alpha-aluminum oxide, Zr_Al–Si_Al center, charge +1, spin 1/2, about C1 symmetry, nucleus: Al with 6 O at 1.84 to 1.98 Å, 3.66 Å from the atom with the most spin by HSE06 (remark: this charge is never the stable one; the isotropic part lacks core polarization) -> smallest-magnitude principal component of A(²⁷Al) 9.96 MHz, ²⁷Al principal hyperfine constant Aii (middle in magnitude) 10.1 MHz, ²⁷Al principal hyperfine constant Aii (largest in magnitude) 12.3 MHz
wurtzite AlN [P63mc], C on N's site next to Li on Al's site, charge 0, spin 1/2, about Cs symmetry, nucleus: Al with 4 N at 1.86 to 2.04 Å, 3.21 Å from the atom with the most spin, mean of 2 alike by HSE06 (remark: this charge is never the stable one; the isotropic part lacks core polarization) -> smallest-magnitude principal component of A(²⁷Al) 25.5 MHz, ²⁷Al principal hyperfine constant Aii (middle in magnitude) 25.7 MHz, ²⁷Al principal hyperfine constant Aii (largest in magnitude) 35.5 MHz